| compound | space group | theory | shear modulus G [GPa] | Young's modulus (Y) [GPa] |
|---|---|---|---|---|
| indium selenide In3Se | R-3m | r²SCAN+rVV10 | 20 | 51 |
| TiW7 | Im-3m | r2SCAN | 132 | 345 |